Calculated properties

[PBEsol] Ni4CoSi10 [No. 71], biaxially strained by -1.2% in the (001) plane: average DOS within approximately ±0.4 eV of the Fermi level = 0.216 states/eV per atom, E_strain = 3.532 meV/atom, ⟨σ∥⟩ (tension positive) = -3.729 GPa
[PBE+D3] alpha-quartz SiO2: energy relative to the P41212 phase = -8.66 meV/atom